First-principles data

Within r²SCAN on HSE06 geometries, a Ti atom occupying a Si lattice site complexed with a vacant C site in 4H-carborundum (4H polytype, charge -1, spin 1/2, on the hexagonal site of C and the quasi-cubic site of Si, about Cs symmetry, nucleus: Si with 4 C at 1.88 to 1.89 Å, 5.18 Å from the atom with the most spin, mean of 2 alike) (remark: the isotropic part lacks core polarization) is found to have an isotropic hyperfine constant a(²⁹Si) of -31.5 MHz and an anisotropic part b of the silicon-29 hyperfine interaction (where A∥ = a + 2b) of -3.34 MHz.
Within harmonic transition-state theory on optB88-vdW//rev-vdW-DF2, the surface reaction Al(C2H5)3* + TaCl5* ⟶ Al(C2H5)3Cl* + TaCl4* on the Al-terminated Al3Ta(110) slab (remark: the same calculation in rev-vdW-DF2 missed its lab check on barriers; the program warned about an electronic state; close to its periodic image, so may depend on the cell's size; a lower path, on which other bonds change too, may exist; a much lower path may exist; no saddle was found on the path; further bonds break past the saddle) is found to have a log10 of the site-normalized forward rate constant in s⁻¹ at unit coverages, 200 °C of -3.0, a log10 of the site-normalized forward rate constant in s⁻¹ at unit coverages, 300 °C of -0.1, a log10 of the site-normalized forward rate constant in s⁻¹ at unit coverages, 400 °C of 2.0 and a log₁₀(k_−1/s⁻¹), reverse step, per site with θ = 1 for each reacting adsorbate, T = 300 °C of -8.7.
H trapped at a vacancy of C in Ti2CN in I41/amd (H next to 6 Ti, one N atom moved from its own site to a site of C) was studied in r²SCAN, where its H LVM energy (lowest of 3 modes, fixed host) equals 100 meV, its H vibrational energy ħω (middle of three modes, frozen host lattice) equals 101 meV and its energy of the highest of the three local vibrational modes of H in a frozen host lattice equals 103 meV.
Within transition-state theory with Eckart tunneling on ωB97M-V//ωB97X-D3(BJ), the vapor-phase abstraction reaction of TaI5 with hydrogen atoms producing TaI4 and HI (remark: not checked against measurements; strong spin-orbit coupling is left out) is found to have a common logarithm of the limiting high-pressure reaction probability per collision at 100 °C of -2.0, a common logarithm of the limiting high-pressure reaction probability per collision at 200 °C of -1.8, a common logarithm of the limiting high-pressure reaction probability per collision at 300 °C of -1.7 and a common logarithm of the limiting high-pressure reaction probability per collision at 400 °C of -1.6.
Within binary-encounter-Bethe (BEB) theory on Hartree-Fock orbitals with an ωB97M-V threshold, gaseous VS (name: vanadium monosulfide) (remark: not checked against measurements; its ionization threshold is unsure; Hartree-Fock's electronic state may differ from DFT's) is found to have a total ionisation cross section σ_ion for 50 eV electrons of 8.87 Å², a total ionisation cross section σ_ion for 70 eV electrons of 8.71 Å², a total ionisation cross section σ_ion for 100 eV electrons of 8.05 Å², a total ionisation cross section σ_ion for 200 eV electrons of 6.08 Å², a total ionisation cross section σ_ion for 500 eV electrons of 3.49 Å² and a total ionisation cross section σ_ion for 1000 eV electrons of 2.11 Å².
Within RPBE//r²SCAN+rVV10, initially bare bixbyite In2O3(111), after replacing 5.1 O per nm² by 2 F each (1.78 nm² cell) (remark: a rebuilt layer, which a real surface needn't reach) is found to have a modification-induced vacuum level shift, measured against the potential deep inside the slab of 0.66 eV.
A surface Ti atom (bonded to 9 Ti; level with the surface's top heavy atom; one of 16 alike) of pristine Ti(0001) was studied in r²SCAN+rVV10, where its minimum bond distance r_min(Ti–Ti) equals 2.77 angstrom and its longest Ti-Ti bond distance equals 2.93 angstrom.
the gas-phase reaction MoOF4 + SiH3OH → MoO(OSiH3)F3 + HF (second reactant: a molecular model of a lone silanol, in its smallest model; surface modeled: silica) was studied in ωB97M-V//ωB97X-D3(BJ) (remark: not checked against measurements), where its molar reaction enthalpy Δ_rH at T = 298 K equals 0.3 kJ mol⁻¹, its ΔG_rxn (100 °C, 1 bar) equals 2.6 kJ mol⁻¹, its ΔG_rxn (200 °C, 1 bar) equals 4.1 kJ mol⁻¹, its ΔG_rxn (300 °C, 1 bar) equals 5.7 kJ mol⁻¹ and its ΔG_rxn (400 °C, 1 bar) equals 7.3 kJ mol⁻¹.
polar orthorhombic ZrO2 (space group 29) with cation-site Gd at 12.5% and compensating O vacancies on 3.12% of the O sublattice ((111) film, +2% biaxial strain, one Zr28Gd4O62 SQS) was studied in HSE06 on r²SCAN+rVV10 geometries (remark: not checked against measurements; the polar phase is strongly distorted; a more distorted form of the stress-free polar phase is lower; 4f levels left out), where its calculated band gap (counting any defect levels) equals 5.06 eV.
The reaction SiH3CH3(g) → SiH2CH3* + H* (dissociative adsorption) at the two atoms of one dimer (bare Ge and bare Ge) on otherwise Cl-terminated Ge(001)-(2×1) (A = 2.56 nm² per surface cell) was studied in RPBE//r²SCAN+rVV10 (remark: not checked against measurements), where its adsorption energy before reaction, E(adsorbed) − E(separated) equals 0.03 eV and its reaction energy with the separated reactants as the zero of energy, to the product equals -0.83 eV.
Within RPBE//rev-vdW-DF2, loss of one I atom from adsorbed SiFI2 to the surface, forming SiFI* and I*, on Si-terminated WSi2(112) in the tetragonal phase (remark: not checked against measurements; the surface itself rearranges) is found to have a reaction energy relative to isolated adsorbed species, without coadsorbate interactions of -0.48 eV.
non-polar orthorhombic (Pbcn) HfO2 with Si on 12.5% of the cation sites, with the dopants filling adjacent cation planes in turn, normal to the polar phase's a axis (unstrained Hf28Si4O64 supercell) was studied in r²SCAN+rVV10 (remark: not checked against measurements), where its relative energy (polar Pca2_1 phase = 0) equals 25.1 meV per formula unit.